Simulation summary

| crystal | space group | case | method | a-axis length [Å] | cell length c [Å] | average of the 6 shortest interatomic distances from the doping site [Å] | change in cell volume per atom [%] |
|---|---|---|---|---|---|---|---|
| ordered Hf₀.₂₅Ti₀.₇₅N | R-3m | Bi dopant on a Hf site (Bi_Hf), on 1 of 4 sublattice sites | PBEsol | 3.063 | 29.86 | 2.342 | 2.809 |